Calculated properties

| Crystal | Space group | System | Theory | Remark | Result |
|---|---|---|---|---|---|
| Nb4ZnSi | P4/mcc, #124 | neutral Si vacancy defect, 24-atom supercell, referenced to the pure elements | DFT (r2SCAN) | - | defect formation energy 3.78 eV |
| MgCdZn3Te5 | Cm, #8 | - | PET-OMAD-S (machine-learned potential) | - | GH 17.75 GPa; Young's modulus E in the Hill approximation 46.88 GPa; ν (Hill average) 0.320; longitudinal sound velocity vl (polycrystalline) 3.547 km/s; shear sound speed (polycrystalline) 1.823 km/s; Debye temperature from elastic constants 195.2 K |
| Co6Ni7Cu | P3m1, #156 | - | PET-OMat-S (machine-learned potential) | - | formation energy from the elements 0.01 eV per atom |
| double perovskite NaLa2RuO6 | - | Rh incorporated on the Ru sublattice, 1 out of 4 | r2SCAN+rVV10 | not the ground state; doubtful | total magnetization of the cell 7 μB; highest spin magnetic moment among all atomic sites 1.749 μB |